Calculated properties

DFT (r2SCAN) gives rhombohedral Ga$_{7}$Au$_{3}$La [R-3c, No. 167] an ε″ (interband, 0.5 eV) of 42, an ε″ (interband, 0.75 eV) of 45, an ε″ (interband, 1 eV) of 56, an ε″ (interband, 1.25 eV) of 57, an ε″ (interband, 1.5 eV) of 49 and an ε″ (interband, 2 eV) of 33.
DFT (r2SCAN) gives monoclinic Th$_{6}$C$_{3}$N$_{2}$H [C2/m, No. 12] an ε″ (interband, 0.5 eV) of 78, an ε″ (interband, 0.75 eV) of 43, an ε″ (interband, 1 eV) of 16, an ε″ (interband, 1.25 eV) of 9.2, an ε″ (interband, 1.5 eV) of 7.5 and an ε″ (interband, 2 eV) of 7.3.
DFT (r2SCAN) gives tetragonal SnAg$_{3}$La$_{4}$ [I4/mmm, No. 139] an ε″ (interband, 0.5 eV) of 65, an ε″ (interband, 0.75 eV) of 43, an ε″ (interband, 1 eV) of 27, an ε″ (interband, 1.25 eV) of 27, an ε″ (interband, 1.5 eV) of 23 and an ε″ (interband, 2 eV) of 14.
DFT (r2SCAN) gives tetragonal Zn$_{3}$PtLa$_{4}$ [P4/mmm, No. 123] an ε″ (interband, 3 eV) of 7.6 and an ε″ (interband, 5 eV) of 10.
DFT (r2SCAN) predicts that TiP-type HfAs [P6$_{3}$/mmc, No. 194] has an ε″ (interband, 0.5 eV) of 48, an ε″ (interband, 0.75 eV) of 40, an ε″ (interband, 1 eV) of 34, an ε″ (interband, 1.25 eV) of 32, an ε″ (interband, 1.5 eV) of 30 and an ε″ (interband, 2 eV) of 17.
DFT (r2SCAN) gives monoclinic Ga$_{2}$Y$_{2}$Ge [C2/m, No. 12] an ε″ (interband, 3 eV) of 14 and an ε″ (interband, 5 eV) of 9.4.
DFT (r2SCAN) gives tetragonal RuYLa$_{2}$Ca [P4/mmm, No. 123] an ε″ (interband, 0.5 eV) of 69, an ε″ (interband, 0.75 eV) of 43, an ε″ (interband, 1 eV) of 28, an ε″ (interband, 1.25 eV) of 26, an ε″ (interband, 1.5 eV) of 21 and an ε″ (interband, 2 eV) of 14.
DFT (r2SCAN) gives YCu2Zn [Pnma] an ε″ (interband, 3 eV) of 11 and an ε″ (interband, 5 eV) of 5.8.
DFT (r2SCAN) gives tetragonal ZnCu$_{2}$Y$_{2}$ [P4/mbm, No. 127] an ε″ (interband, 3 eV) of 11 and an ε″ (interband, 5 eV) of 5.8.
r2SCAN+rVV10 gives trigonal SnHg$_{2}$Cs$_{3}$Br$_{9}$ [P-3m1, No. 164] an ε″ (interband, 3 eV) of 1.9 and an ε″ (interband, 5 eV) of 2.4.
DFT (r2SCAN) predicts that Mg2Ni2Ge [Immm] has an ε″ (interband, 3 eV) of 10 and an ε″ (interband, 5 eV) of 6.2.
DFT (r2SCAN) predicts that rhombohedral Zn$_{8}$MgCa$_{3}$ [R3m, No. 160] has an ε″ (interband, 0.5 eV) of 136, an ε″ (interband, 0.75 eV) of 55, an ε″ (interband, 1 eV) of 39, an ε″ (interband, 1.25 eV) of 32, an ε″ (interband, 1.5 eV) of 30 and an ε″ (interband, 2 eV) of 17.
DFT (r2SCAN) predicts that hexagonal Al$_{3}$Zr$_{5}$N [P6$_{3}$/mcm, No. 193] has an ε″ (interband, 0.5 eV) of 54, an ε″ (interband, 0.75 eV) of 37, an ε″ (interband, 1 eV) of 28, an ε″ (interband, 1.25 eV) of 29, an ε″ (interband, 1.5 eV) of 27 and an ε″ (interband, 2 eV) of 19.
DFT (r2SCAN) gives Sc2IrPd3Si4 [P-4m2] an ε″ (interband, 0.5 eV) of 24, an ε″ (interband, 0.75 eV) of 19, an ε″ (interband, 1 eV) of 21, an ε″ (interband, 1.25 eV) of 21, an ε″ (interband, 1.5 eV) of 21 and an ε″ (interband, 2 eV) of 20.
DFT (r2SCAN) gives tetragonal AuAg$_{4}$Pd$_{5}$ [P4/mmm, No. 123] an ε″ (interband, 3 eV) of 11 and an ε″ (interband, 5 eV) of 4.6.
DFT (r2SCAN) predicts that CoPt [I41/amd] has an ε″ (interband, 0.5 eV) of 78, an ε″ (interband, 0.75 eV) of 52, an ε″ (interband, 1 eV) of 41, an ε″ (interband, 1.25 eV) of 36, an ε″ (interband, 1.5 eV) of 33 and an ε″ (interband, 2 eV) of 28.
DFT (r2SCAN) gives tetragonal In$_{8}$Ba [I4/mmm, No. 139] an ε″ (interband, 3 eV) of 8.2 and an ε″ (interband, 5 eV) of 2.0.
DFT (r2SCAN) predicts that tetragonal GaZr$_{4}$P [P4/mcc, No. 124] has an ε″ (interband, 0.5 eV) of 63, an ε″ (interband, 0.75 eV) of 46, an ε″ (interband, 1 eV) of 38, an ε″ (interband, 1.25 eV) of 30, an ε″ (interband, 1.5 eV) of 25 and an ε″ (interband, 2 eV) of 20.
DFT (r2SCAN) predicts that orthorhombic Ga$_{2}$Ag$_{5}$Ca [Immm, No. 71] has an ε″ (interband, 3 eV) of 4.9 and an ε″ (interband, 5 eV) of 5.3.
r2SCAN+rVV10 gives rhombohedral Y$_{8}$GeTe$_{4}$S$_{3}$ [R-3m, No. 166] an ε″ (interband, 3 eV) of 6.1 and an ε″ (interband, 5 eV) of 7.9.
DFT (r2SCAN) predicts that tetragonal Au$_{3}$CuY$_{2}$ [P4mm, No. 99] has an ε″ (interband, 0.5 eV) of 11, an ε″ (interband, 0.75 eV) of 9.5, an ε″ (interband, 1 eV) of 12, an ε″ (interband, 1.25 eV) of 14, an ε″ (interband, 1.5 eV) of 19 and an ε″ (interband, 2 eV) of 20.
DFT (r2SCAN) gives BaPdCuAl [R3m] an ε″ (interband, 3 eV) of 5.0 and an ε″ (interband, 5 eV) of 3.7.
DFT (r2SCAN) predicts that B2 HgPr has an ε″ (interband, 3 eV) of 12 and an ε″ (interband, 5 eV) of 6.1.
DFT (r2SCAN) predicts that Zr2Ru3Ga2 [C2/m] has an ε″ (interband, 0.5 eV) of 32, an ε″ (interband, 0.75 eV) of 21, an ε″ (interband, 1 eV) of 20, an ε″ (interband, 1.25 eV) of 19, an ε″ (interband, 1.5 eV) of 23 and an ε″ (interband, 2 eV) of 22.